Simulation summary

1. Au2SnSb2 in R-3m, #166, (10-11) facet, 10.6 Å film: PET-OMat-S (machine-learned potential) surface energy 0.56 J/m²
2. WRu2Zn in P4/mmm, #123, (110) facet, 4.3 Å film: HISS calculated band gap 0.00 eV
3. BaAg2Al in R-3m, #166, (10-10) facet, 7.9 Å film: DFT-r2SCAN calculated band gap 0.00 eV
4. Zr3AgZn2 in P4/mmm, #123: WC density of states within about 0.4 eV of the Fermi level 0.875 states/eV per atom
5. NbPd in C2/m: DFT-PBEsol energy of formation -0.26 eV per atom
6. RaF2 in Fm-3m, (110) surface, 4.5 Å film: DFT-r2SCAN calculated smallest direct gap 6.213 eV
7. Co4ZnSi3 in R3: DFT-r2SCAN density of states within about 0.4 eV of the Fermi level 0.369 states/eV per atom, spin polarisation near the Fermi level -25.40 %, largest spin moment on one atom 0.680 μB
8. CsTe in Pbam, #55, P-on-Te substitution, 1 in 16: DFT-HSE06 substitution energy 1.98 eV
9. In6GaBi2 in C2/m, #12: HISS calculated band gap 0.00 eV
10. SrRhCoAs2 in I-4m2, #119, (100) facet, 3.9 Å film: TM net moment 0.24 μB per atom
11. AuCrTe2 in R-3m, #166, (11-20) facet, 9.9 Å film: DFT-r2SCAN surface energy 0.46 J/m²
12. Mg2Ti4CN in P-3m1, #164, (11-20) facet, 4.6 Å film: DFT-HSE06 work function 3.41 eV
13. MgPd2Au5 in Pbam, #55, Cd-on-Au substitution (site 3 of 3), 1 in 20: DFT-r2SCAN lattice constant a 5.731 Å, lattice constant b 11.46 Å, lattice constant c 4.079 Å, mean distance from the doped site to its 12 nearest neighbours 2.882 Å, change in volume per atom 0.419 %
14. K2NiF4-type Ca2SiO4, Pd-on-Si substitution, 1 in 5: DD-r2SCANH calculated widest gap near the Fermi level 4.873 eV, calculated gap between filled and empty levels 4.873 eV
15. Gd6AsO8 in P3, #143, middle pair: DFT-PBEsol (remark: doubtful) net spin moment of the cell 83.88 μB, largest spin moment on one atom 6.849 μB
16. ScZr4N in P-1, neutral Zr vacancy (14-fold site), 36-atom cell: DFT-r2SCAN mean outward shift of the defect site's first shell of neighbours 0.035 Å, largest shift of a host atom 0.140 Å